Calculated properties

EAM (force field) gives AuAg4 in I4/m (remark: without LO-TO splitting) a top optical phonon of 162 cm-1. PBEsol gives cubic Ba2LaO6Rh in Fm-3m (remark: without LO-TO splitting) a top optical phonon of 737 cm-1. PET-MAD-S 1.6 (machine-learned potential) predicts that cubic ScZn2Zr in Fm-3m (remark: without LO-TO splitting) has a top optical phonon of 211 cm-1. PET-MAD-S 1.6 (machine-learned potential) gives tetragonal Pd3RhSc4 in P4/mmm (remark: without LO-TO splitting) a top optical phonon of 269 cm-1. PBEsol predicts that hexagonal Co3GeY2 in P63/mmc (remark: without LO-TO splitting) has a top optical phonon of 239 cm-1. PBEsol predicts that rhombohedral FeIr2Pd in R-3m (remark: without LO-TO splitting) has a top optical phonon of 311 cm-1. PBEsol predicts that triclinic HKSe3 in P-1 (remark: without LO-TO splitting) has a top optical phonon of 2110 cm-1. PBEsol predicts that cubic AgPd2Sb in Fm-3m (remark: without LO-TO splitting) has a top optical phonon of 160 cm-1.